Computed values

AgAl4InSe8 (P-42m) by WC => ΔE_mix vs. P-42m AgIn5Se8 and P-42m AgAl5Se8 -0.063 meV per atom